First-principles data

* hexagonal W<sub>2</sub>TiTe<sub>6</sub> (P-6m2): LDA density of states N(E) averaged over approximately E<sub>F</sub> ± 0.2 eV 0.266 states/eV per atom
* tetragonal Sr<sub>2</sub>HfNbSe<sub>6</sub> (P4/mmm): HSE06 density of states N(E) averaged over approximately E<sub>F</sub> ± 0.2 eV 0.207 states/eV per atom
* tetragonal YIr<sub>2</sub>GeP (I4mm): vdW-DF2 density of states N(E) averaged over approximately E<sub>F</sub> ± 0.2 eV 0.373 states/eV per atom
* cubic Cr<sub>6</sub>InP (Pm-3), using the Cr<sub>6</sub>AlP cell parameters: r2SCAN density of states N(E) averaged over approximately E<sub>F</sub> ± 0.2 eV 0.678 states/eV per atom, shear modulus (VRH average) 139.3 GPa, Hill-averaged Young's modulus 362.6 GPa, stiffness matrix element C11 516.7 GPa, stiffness matrix element C12 198.6 GPa, stiffness matrix element C44 127.4 GPa
* VTe2 (P63mc), +2.25% biaxial strain in the (0001) plane, other dimensions held: BEEF-vdW density of states N(E) averaged over approximately E<sub>F</sub> ± 0.2 eV 0.862 states/eV per atom, spin polarization near the Fermi level 78.92 %, largest atomic spin magnetic moment 1.421 μ_B, E(ε) − E(0) 6.928 meV per atom, ⟨σ<sub>∥</sub>⟩ (tension positive) 1.696 GPa
* ZrPt7 (Fm-3m): r2SCAN density of states N(E) averaged over approximately E<sub>F</sub> ± 0.2 eV 0.962 states/eV per atom
* orthorhombic TiZr<sub>2</sub>N (Immm): PBEsol density of states N(E) averaged over approximately E<sub>F</sub> ± 0.2 eV 0.749 states/eV per atom, ⟨v<sub>F</sub>⟩ 2.964 10⁵ m/s
* monoclinic Cu<sub>2</sub>CdPbS<sub>3</sub>Te (Cm): LDA density of states N(E) averaged over approximately E<sub>F</sub> ± 0.2 eV 0.297 states/eV per atom